Simulation summary

We ran r2SCAN on Mg₆S₂Se₃Te in P3m1, No. 156 and found that its mass density is 3.051 g/cm^3, its mean distance to the closest neighbouring atom is 2.529 Å, its a is 4.196 Å, its c is 20.50 Å and its ⟨d⟩ from the Mg site to its 4 NNs is 2.571 Å.
We ran PBEsol on Ta₃C₂Si in P6₃/mmc, No. 194 and found that its mass density is 13.04 g/cm^3, its mean distance to the closest neighbouring atom is 2.267 Å, its a is 3.124 Å, its c is 17.92 Å and its Ta-site bond distance averaged over the first neighbor shell is 2.200 Å.